DFT results

Calculations on Bi2FeAlO6 (space group R3, rhombohedral) with PW91 (remark: doubtful) yield a mean electron effective mass of 6.87 m_e.
Calculations on TiSSe (space group P-6m2, hexagonal) with optB88-vdW yield a volume of 21 Å³/atom.